Crystal & Space group & Method & Result \\
\hline
Ba$_2$IrGa$_2$ & R-3m & r2SCAN+rVV10 & Ga 4p electron count per atom (filled states) 2.4; occupied Ga 4p band center relative to the Fermi level -3.05 eV \\
Sc$_3$MnCo$_2$ & P4/mmm & r²SCAN & Sc 3d electron count per atom (filled states) 2.0; occupied Sc 3d band center relative to the Fermi level -1.73 eV; Mn 3d electron count per atom (filled states) 5.4; occupied Mn 3d band center relative to the Fermi level -3.67 eV; Co 3d electron count per atom (filled states) 7.9; occupied Co 3d band center relative to the Fermi level -1.91 eV \\
Ce$_2$NHCl$_2$ & Ibam & r²SCAN & Ce 5d electron count per atom (filled states) 1.4; Ce 5d-band center vs. VBM (occupied states) -4.15 eV; Ce 4f electron count per atom (filled states) 1.2; Ce 4f-band center vs. VBM (occupied states) -0.46 eV; N 2p electron count per atom (filled states) 3.8; N 2p-band center vs. VBM (occupied states) -2.98 eV \\
Li$_6$Ce$_4$F$_{19}$ & I23 & r2SCAN+U & Ce 4f electron count per atom (filled states) 1.0; occupied Ce 4f band center relative to the Fermi level -0.77 eV \\
Co$_2$NiAl & I-4m2 & r²SCAN & Co 3d electron count per atom (filled states) 7.8; occupied Co 3d band center relative to the Fermi level -2.90 eV; Ni 3d electron count per atom (filled states) 8.9; occupied Ni 3d band center relative to the Fermi level -2.53 eV; Al 3p electron count per atom (filled states) 2.7; occupied Al 3p band center relative to the Fermi level -4.15 eV \\
LaCeCu$_2$O$_2$S$_2$ & P4mm & r²SCAN & Ce 4f electron count per atom (filled states) 1.2; Ce 4f-band center vs. VBM (occupied states) -0.60 eV; Cu 3d electron count per atom (filled states) 9.8; Cu 3d-band center vs. VBM (occupied states) -3.34 eV; O 2p electron count per atom (filled states) 4.6; O 2p-band center vs. VBM (occupied states) -4.78 eV \\
CsCr$_4$VSe$_8$ & P-1 & r²SCAN & Se 4p electron count per atom (filled states) 4.7; Se 4p-band center vs. VBM (occupied states) -3.08 eV \\
K$_3$NpSb$_3$Se$_8$ & R-3m & r2SCAN+rVV10 & K 3p electron count per atom (filled states) 6.0; K 3p-band center vs. VBM (occupied states) -13.96 eV; Np 6d electron count per atom (filled states) 2.3; Np 5f electron count per atom (filled states) 3.9; Np 5f-band center vs. VBM (occupied states) -0.99 eV; Sb 5s electron count per atom (filled states) 2.0 \\
NpNCl & R-3m & r2SCAN+rVV10 & Np 6d electron count per atom (filled states) 1.6; Np 6d-band center vs. VBM (occupied states) -3.97 eV; Np 5f electron count per atom (filled states) 3.8; Np 5f-band center vs. VBM (occupied states) -1.26 eV; N 2p electron count per atom (filled states) 3.7; N 2p-band center vs. VBM (occupied states) -3.28 eV \\
K$_3$Bi$_3$NpS$_8$ & R-3m & r2SCAN+rVV10 & K 3p electron count per atom (filled states) 6.0; K 3p-band center vs. VBM (occupied states) -13.44 eV; Bi 6s electron count per atom (filled states) 2.0; Bi 6s-band center vs. VBM (occupied states) -9.87 eV; Bi 6p electron count per atom (filled states) 2.1; Np 6d electron count per atom (filled states) 2.3 \\
Sr$_5$BiAs$_2$ & I4/mcm & r2SCAN+rVV10 & Bi 6s electron count per atom (filled states) 1.8; Bi 6s-band center vs. VBM (occupied states) -10.32 eV; Bi 6p electron count per atom (filled states) 4.9; Bi 6p-band center vs. VBM (occupied states) -1.76 eV; As 4s electron count per atom (filled states) 1.8; As 4s-band center vs. VBM (occupied states) -9.92 eV \\
Ce$_3$Ir$_2$B$_2$N$_3$ & I4/mmm & r²SCAN & Ce 5d electron count per atom (filled states) 1.7; occupied Ce 5d band center relative to the Fermi level -3.20 eV; Ce 4f electron count per atom (filled states) 1.1; occupied Ce 4f band center relative to the Fermi level -0.72 eV; Ir 5d electron count per atom (filled states) 7.8; occupied Ir 5d band center relative to the Fermi level -3.51 eV \\
EuHfGe$_2$O$_7$ & C2 & r²SCAN & Eu 4f electron count per atom (filled states) 6.9 \\
UCu2Si2 & I4/mmm & r²SCAN & Si 3p electron count per atom (filled states) 3.0; occupied Si 3p band center relative to the Fermi level -3.64 eV \\
RbBaFeH$_6$ & F-43m & r²SCAN & Rb 4p electron count per atom (filled states) 6.0; Rb 4p-band center vs. VBM (occupied states) -10.87 eV; Ba 5p electron count per atom (filled states) 6.0; Ba 5p-band center vs. VBM (occupied states) -13.13 eV; Fe 3d electron count per atom (filled states) 6.8; Fe 3d-band center vs. VBM (occupied states) -1.54 eV \\
CeZnSi & P-6m2 & r²SCAN & Ce 5d electron count per atom (filled states) 2.4; occupied Ce 5d band center relative to the Fermi level -1.99 eV; Ce 4f electron count per atom (filled states) 1.1; occupied Ce 4f band center relative to the Fermi level -0.34 eV; Zn 3d electron count per atom (filled states) 9.9; occupied Zn 3d band center relative to the Fermi level -7.51 eV \\
RbOsV$_2$O$_8$ & P-1 & r²SCAN & Rb 4p electron count per atom (filled states) 6.0; Rb 4p-band center vs. VBM (occupied states) -9.17 eV; Os 5d electron count per atom (filled states) 5.1; Os 5d-band center vs. VBM (occupied states) -4.59 eV; V 3d electron count per atom (filled states) 3.0; V 3d-band center vs. VBM (occupied states) -4.05 eV \\
Rb3Ce3USe8 & No. 166 & r2SCAN+rVV10 & U 5f electron count per atom (filled states) 2.8; U 5f-band center vs. VBM (occupied states) -1.16 eV; Se 4p electron count per atom (filled states) 4.7; Se 4p-band center vs. VBM (occupied states) -2.67 eV \\
Ra3Yb2O5Te & P4/mmm & r²SCAN & Te 5s electron count per atom (filled states) 1.8; Te 5s-band center vs. VBM (occupied states) -9.42 eV; Te 5p electron count per atom (filled states) 5.3; Te 5p-band center vs. VBM (occupied states) -1.02 eV \\
BiCu2F6 & P-1 & r2SCAN+U & F 2p electron count per atom (filled states) 5.7; F 2p-band center vs. VBM (occupied states) -5.44 eV \\
La$_7$AgMn$_8$O$_{23}$ & Pm & r2SCAN+U & Mn 3d electron count per atom (filled states) 4.9; occupied Mn 3d band center relative to the Fermi level -4.35 eV; O 2p electron count per atom (filled states) 4.9; occupied O 2p band center relative to the Fermi level -3.96 eV \\
rock-salt cerium monoantimonide & - & r2SCAN+rVV10 & Ce 4f electron count per atom (filled states) 1.2; occupied Ce 4f band center relative to the Fermi level -0.12 eV \\
Ba6Sn2P & P21/c & r²SCAN & P 3p electron count per atom (filled states) 5.0; P 3p-band center vs. VBM (occupied states) -1.62 eV \\
Na$_2$CePuSe$_4$ & P2/m & r2SCAN+rVV10 & Se 4p electron count per atom (filled states) 4.7; Se 4p-band center vs. VBM (occupied states) -2.86 eV \\